Computed values

- YBiMgSiO6 in Pc: r2SCAN meta-GGA elastic shear modulus 94 GPa, modulus of elasticity 241 GPa
- monoclinic NiPtP4 in P21/c, monoclinic: r2SCAN meta-GGA elastic shear modulus 126 GPa, modulus of elasticity 302 GPa